DFT results

With optB88-vdW//rev-vdW-DF2, we obtain for COH adsorbed on Ru(0001) precovered with 9.8 O per nm² (1.02 nm² cell) (remark: the same calculation in rev-vdW-DF2 missed its lab check on clean surfaces) a formation energy (against CH4(g), H2O(g) and H2(g)) of 1.32 eV and a change in adsorption energy from the clean surface (positive if weaker) of 0.44 eV.
With ωB97M-V//r²SCAN+rVV10, we obtain for Hf(OMe)4 adsorbed on dried amorphous SiO2, with strained, exposed Si and 1.4 free OH per nm² (coverage 0.69 per nm², intact) (remark: the same calculation in r2SCAN+rVV10 missed its lab check; one small patch, and a learned potential made the glass; counts from the monomer, though the vapour can be largely dimers; the surface is metastable, as it has a lower form; at best metastable, as a reacted form is lower in r2SCAN+rVV10) an adsorption energy (negative if bound) of -3.04 eV.
Calculations on polar orthorhombic (Pca21) Hf0.5Zr0.5O2 with Mg on 3.12% of the cation sites and compensating vacancies on 1.56% of the O sites (clamped to the polar phase's (111) plane at -3% biaxial strain, in its own lowest orientation, one quasi-random Zr16Hf15MgO63 cell) with HSE06 on r²SCAN+rVV10 geometries (remark: not checked against measurements) yield an energy relative to the polar Pca21 film of 0.0 meV per formula unit.
Calculations on the gas-phase dissociative ionization e⁻ + Ru(chd)(CO) → Ru(chd)⁺ + CO + 2 e⁻ (chd: 1,3-cyclohexadiene) with B2GP-PLYP-D3(BJ)//ωB97X-D3(BJ) (remark: not checked against measurements) yield a thermochemical threshold energy at 0 K of 8.73 eV.
Calculations on the reaction Si-C + H2O → Si-OH + H-C of one molecule with one Si-C bond in CH2-bridged OSG (SiCOH) with CH2 at 25% of the bridging sites (modeled as Si32C16O48H32) (min. found across such bonds) with r²SCAN+rVV10 (remark: barely checked against measurements; the glass is a bond-switching model; probably about 0.2 eV too low, to judge by coupled cluster on molecules) yield a transition-state energy (relative to the free gas and the empty glass) of 1.47 eV.
With scalar-relativistic MP2, we obtain for the magnesium–germanium neutral-atom pair in isolation (lowest potential curve found, separated-atom asymptote set to zero) (remark: not checked against measurements) an interaction energy (1.8 Å apart) of 3.033 eV, an interaction energy (2 Å apart) of 0.808 eV, an interaction energy (2.2 Å apart) of -0.261 eV and an interaction energy (2.4 Å apart) of -0.687 eV.
With LAK + Boltzmann transport, we obtain for a fluorite AuAl2(110) slab carrying one N adatom per surface supercell (lateral cell area of 153 Å²) (remark: the same calculation in r2SCAN missed its lab check on pure metals; the bare face reconstructs in this cell; includes a change of the whole surface's reconstruction) a diffuseness 1 - p of electron scattering (share of drift momentum lost, 0 if specular) of 0.655, an added resistivity times thickness per surface of a thick film (averaged over current directions) of 11.63 μΩ cm nm, an added resistivity times thickness per surface of a thick film (current along [1-10]) of 12.22 μΩ cm nm, an added resistivity times thickness per surface of a thick film (current along [001]) of 11.05 μΩ cm nm, a diffuse-scattering cross-section per defect of 57.3 Å² and a rise in resistivity times thickness over the clean surface's, scaled to one defect per nm² of 10.18 μΩ cm nm.
Calculations on the etch step *MoO2 + *F → MoO2F(g) (the Mo is an adatom, and takes F from the terrace) on Mo(110) with a terrace F density of 0.9 per nm² (1.12 nm² supercell) with rev-vdW-DF2//r²SCAN+rVV10 (remark: not checked against measurements) yield a reaction energy (to the adsorbed products, before desorption) of 0.35 eV and a reaction energy (to the adsorbed product in its lowest form found) of -0.14 eV.
Calculations on an interstitial B atom in m-HfO2 (charge +2, spin 1/2, about C1 symmetry, nucleus: O with 1 B at 1.44 Å and 3 Hf at 2.20 to 2.31 Å, 1.44 Å from the atom with the most spin) with DD-PBE0 on HSE06 geometries (remark: this charge is never the stable one) yield an isotropic ¹⁷O hyperfine coupling a of -17.5 MHz, an axial ¹⁷O hyperfine coupling b (A∥ = a + 2b) of -6.17 MHz and a net spin on the atom (in its Voronoi cell) of 0.040 electrons.
Calculations on a Zn atom (neighbours O at 1.93, 1.98, 2.02 and 2.19 Å; H at 1.80 Å; nearest metal Zn at 2.85 Å; 1.8 Å from the defect) at interstitial H (charge 0; as H on metal; nearest metals Zn at 1.8 Å, Zn at 1.8 Å, Ga at 2.4 Å, Ga at 2.7 Å and Zn at 3.0 Å) in amorphous In-Ga-Zn oxide (In:Ga:Zn = 1:3:6) with r2SCAN (remark: a learned potential made the glass; the structure isn't a minimum in HSE06; this form is never the stable one in HSE06) yield a net s spin on the atom (in its PAW sphere) of -0.008 electrons, a net p spin on the atom (in its PAW sphere) of -0.003 electrons and a net d spin on the atom (in its PAW sphere) of 0.056 electrons.
Calculations on the gas-phase dissociative electron attachment e⁻ + P(OMe) → P⁻ + OCH3 with ωB97M-V//ωB97X-D3(BJ) (remark: not checked against measurements) yield a thermochemical threshold energy at 0 K of 2.53 eV.
Calculations on interstitial H in amorphous In-Ga oxide (In:Ga = 1:5) (180-atom sample no. 8) with HSE06 + transition-state theory with r²SCAN prefactors (remark: a learned potential made the glass; the activation energy is too high, to judge by measurements) yield an activation energy of the defect's diffusivity (charge +1, 100 to 400 °C) of 1.30 eV and a log10 of the diffusivity's Arrhenius prefactor in cm²/s (charge +1, 100 to 400 °C) of -0.7.